| formula | symmetry | case | method | electron affinity [eV] |
|---|---|---|---|---|
| cobalt pyrovanadate(110) slab | C2/m | 9.8-Å-thick slab | HSEsol | 4.61 |